Simulation summary

formula & symmetry & functional & remark & calculated smallest valence-to-conduction band gap at the same k-point [eV] \\
\hline
Cu2ZnSnS4 & I-4 & WC & doubtful: the gap is so narrow that the bands may be crossed or inverted & 0.112 \\